Calculated properties

Task: estimate the DFT (r2SCAN) result for Au4Ag2Cd3 (C2/m).
Answer: calculated electronic band gap 0.00 eV

Task: estimate the hybrid DFT (HSE06) result for Pt5Li (P4/mmm) (on the lattice of Pt5Cu).
Answer: calculated electronic band gap 0.00 eV

Q: What does SCAN give for SrNiCuAu (Pm) (+1% biaxial strain in the (100) plane)?
A: The calculated electronic band gap is 0.00 eV.

Q: What does vdW-DF-cx give for TaMo2Se2Te4 (P3m1)?
A: The calculated electronic band gap is 0.00 eV.

Q: What does hybrid DFT (HSE06) give for Mn7Pd9 (I4/mmm)?
A: The calculated electronic band gap is 0.00 eV.

Q: What does hybrid DFT (HSE06) give for Sn3Si2C3 (Fmm2)?
A: The calculated electronic band gap is 0.00 eV.

Task: estimate the GW (G0W0@r2SCAN) result for MgAl2O4 (R3m) (-2.4% uniaxial strain along [11-20]).
Answer: calculated electronic band gap 7.65 eV

Q: What does BEEF-vdW give for Mg2MnSe3 (Imm2) (at 4 GPa)?
A: The calculated electronic band gap is 1.17 eV.

Q: What does v2-sregTM give for In6NSb5 (Pmmm)?
A: The calculated electronic band gap is 0.00 eV.

Task: estimate the DFT (r2SCAN) result for Mo4AuGeC2 (P-6m2) (-1.6% uniaxial strain along [11-20]).
Answer: calculated electronic band gap 0.00 eV

Task: estimate the DFT (LDA) result for MnPtNiAl (F-43m) (at 4 GPa).
Answer: calculated electronic band gap 0.00 eV

Task: estimate the DFT (r2SCAN) result for double perovskite strontium aluminum tantalate (+1.5% biaxial strain in the (110) plane, other dimensions held).
Answer: calculated electronic band gap 4.00 eV

Task: estimate the LDA+SOC result for Ti2CoAl5 (P4/mmm) (at 4.5 GPa).
Answer: calculated electronic band gap 0.00 eV

Q: What does optB88-vdW give for CsBaHgBi (F-43m) (on the lattice of RbBaHgBi)?
A: The calculated electronic band gap is 0.55 eV.

Q: What does TASK give for Cs2MnF6 (P-3m1)?
A: The calculated electronic band gap is 3.14 eV.

Q: What does hybrid DFT (HSE06) give for ErZrCo2 (Fm-3m) (+1.5% biaxial strain in the (110) plane)?
A: The calculated electronic band gap is 0.00 eV.

Q: What does WC give for In2SnS (I-42d) (+4.5% biaxial strain in the (001) plane)?
A: The calculated electronic band gap is 0.00 eV.

Task: estimate the rVV10 result for HfWS3Se (R3m) (on the lattice of TiWS3Se).
Answer: calculated electronic band gap 0.00 eV

Task: estimate the hybrid DFT (HSE06) result for CsAlS2 (Immm) (at 8 GPa).
Answer: calculated electronic band gap 3.92 eV

Q: What does DD-r2SCANH give for AgC5N6H3 (P21/c) (+1.2% uniaxial strain along [001])?
A: The calculated electronic band gap is 3.98 eV.

Task: estimate the DFT-PBEsol result for Li8Cu (C2/m) (on the lattice of Ag8Cu).
Answer: calculated electronic band gap 0.00 eV

Q: What does r2SCAN+rVV10 give for AuRhSe2 (P63/mmc)?
A: The calculated electronic band gap is 0.35 eV.

Q: What does hybrid DFT (HSE06) give for ZnN6 (C2)?
A: The calculated electronic band gap is 4.80 eV.

Q: What does hybrid DFT (HSE06) give for SnHgZn2S4 (I-42m)?
A: The calculated electronic band gap is 1.91 eV.